Simulation summary

r2SCAN+U+rVV10 run on Cl8 K1 Rb2 W1 (space group P-1, #2) finished: magnetic moment per atom = 0.1 Bohr magnetons per atom
r2SCAN+rVV10 shifted to the HSE06 gap run on Ba3 P1 Sb2 (space group P-62m, #189) finished: refractive index in the long-wavelength limit = 2.91, optical dielectric constant = 8.44, refractive index at 589 nm = 3.63, optical anisotropy Δn in the long-wavelength limit = 0.745, birefringence Δn at 589 nm = 1.936, optical absorption edge at 1 μm⁻¹ (direct transitions only) = 1.55 eV
r²SCAN run on La3NiPd2 (space group P21/m) finished: nearest-neighbour Ni–Pd distance = 2.91 Å, smallest palladium–palladium separation d_min = 2.96 Å, nearest-neighbour La–Ni distance = 3.01 Å, nearest-neighbour La–Pd distance = 3.05 Å
r²SCAN run on Ti2Nb2In (space group C2/m) finished: magnetic moment per atom = 0.4 Bohr magnetons per atom